First-principles data

With PBEsol, we obtain for As substituting for Si at the coincidence interface of tetragonal MoSi2(110) with Si-terminated 3C-SiC(111) (one solute atom per 0.71 nm², matched at 4:9 surface cells, rotated by 0.1°, SiC strained by -2% and -2.3%) (remark: the same calculation in r2SCAN missed its lab check; an idealized interface, with no sites tried inside the SiC) a change in Griffith work of interfacial separation per solute atom (Rice-Wang, negative if embrittling), solute on the MoSi$_2$ fracture surface of -0.09 eV. With LDA, we obtain for polar orthorhombic (Pca21) HfO2 (clamped to the polar phase's (111) plane at -1% biaxial strain, in its own lowest orientation) (remark: not checked against measurements) a min(a$_{pc}$, b$_{pc}$, c$_{pc}$) of 4.959 angstrom, an intermediate edge length of the pseudocubic cell of 4.981 angstrom and a longest pseudocubic lattice constant of 5.159 angstrom.